Simulation summary

Formula  Space group  Case  measured  Method  Formation energy per atom [eV atom⁻¹]
Ag2Li3  Immm, orthorhombic  no spin  -  r2SCAN meta-GGA  -0.1
CaNiO6Tc2  R3, rhombohedral  -  -  r2SCAN+U  -2.0
AsBe2Na2P  P-6m2, hexagonal  -  -  HSEsol  -0.5
AlCdGaTe4  I-4, tetragonal  -  -  r2SCAN+rVV10  -0.5
PuC (plutonium monocarbide)  I4/mmm, tetragonal  -  PuC (face-centred cubic, Fm-3m): formation enthalpy -50.2 kJ/mol (298 K)  r2SCAN meta-GGA  -0.1
CrH9Pu  P-6m2, hexagonal  -  -  r2SCAN meta-GGA  -0.1
Ca2I2Se  R-3m, rhombohedral  -  -  r2SCAN+rVV10  -2.0
Ni4PtSb3Sr  Amm2, orthorhombic  -  -  r2SCAN meta-GGA  -0.4